DFT results

DFT (PBEsol) run on SnSi₆Ge₅ (P1) finished: density = 4.584 g cm⁻³, average nearest-neighbour interatomic distance = 2.429 Å, cell length a = 5.865 Å, b-axis lattice constant = 5.876 Å, cell parameter along the c axis = 6.839 Å, average bond length from Ge to its 4 closest atoms = 2.493 Å
r2SCAN meta-GGA run on Na2Te2O7 (Imma) finished: density = 5.037 g cm⁻³, average nearest-neighbour interatomic distance = 1.971 Å, cell length a = 7.236 Å, b-axis lattice constant = 10.11 Å, cell parameter along the c axis = 7.449 Å, average bond length from Na to its 2 closest atoms = 2.372 Å